Computed values

Calculations on melt-quenched amorphous silicon boron oxide (Si0.95B0.05O1.975) with r2SCAN (remark: a learned potential made the glass) yield a total dielectric constant (electronic + ionic) of 3.73.